Compound  Space group  Functional  Electronic DOS in a window of about ±0.4 eV centered on the Fermi energy [states/eV per atom]
Ga₂Pt₄Sr  P4₂/mnm  optB88-vdW  0.379